Simulation summary

DD-r2SCANH predicts that NaAlF4 (sodium tetrafluoroaluminate) (space group Cmcm) has an offset of the lowest direct gap above the band gap computed with DD-r²SCANH of 0.00 eV.